* Na3Ag2Br5 (I4/mmm): HSE calculated band-gap energy 2.73 eV
* La7Rh2Te2 (Cm): r²SCAN atomic volume 31.7 Å^3/atom
* diselenium dichloride (Se2Cl2) (P21/c): r2SCAN+rVV10 VB1–VB2 splitting 0.00 eV
* C12H10ClF3O3 (P-1): r2SCAN+rVV10 E_hull 296 meV atom⁻¹, E_coh 4.89 eV/atom, volumetric mass density 1.63 g/cm3
* NiMn(SeO4)2 (P-3m1): r2SCAN+U in-plane (ab) electron effective mass 0.37 m_0, electron effective mass along the c axis 0.84 m_0
* Pd6Cu5P (Immm): r²SCAN ωp 4.64 eV, rms band velocity at the Fermi level 6.31 ×10⁵ m/s, ρ0λ product 15.0 ×10⁻¹⁶ Ω m², lowest plasma frequency ωp 4.20 eV, largest principal plasma frequency 5.15 eV, ρ × λ (best axis) 12.2 ×10⁻¹⁶ Ω m²
* PtAu2Zn4 (Cmmm): r²SCAN worst-axis resistivity scaling figure of merit ρ0 × λ 12.1 ×10⁻¹⁶ Ω m²
* La2Ag5Zn5 (Pmmm): r²SCAN E_form -0.27 eV/atom
* Ti4ZnPN2 (P-6m2): r²SCAN orbital-resolved DOS at EF for Ti 3d (eV⁻¹ per Ti atom) 0.64, orbital-resolved DOS at EF for Zn 3d (eV⁻¹ per Zn atom) 0.020, orbital-resolved DOS at EF for P 3p (eV⁻¹ per P atom) 0.084, orbital-resolved DOS at EF for N 2p (eV⁻¹ per N atom) 0.041
* C6H18I6N2Pb (P21/c): r2SCAN+rVV10 elastic stiffness constant C44 6.9 GPa, elastic stiffness constant C55 6.2 GPa, elastic stiffness constant C66 5.9 GPa, elastic stiffness constant C15 3.3 GPa, elastic stiffness constant C25 0.6 GPa, elastic stiffness constant C35 0.4 GPa
* ScPTe (Pmmn): r2SCAN+rVV10 volumetric mass density 5.00 g/cm3
* filled skutterudite SrRu4Sb12: r²SCAN (remark: metallic, and in good metals electrons carry most of the heat) K/μ 1.92, longitudinal speed of sound 4.64 km/s, speed of sound (transverse waves) 2.57 km/s, mean sound velocity vm 2.86 km/s, TD 295 K, theoretical minimum κL 0.65 W/m·K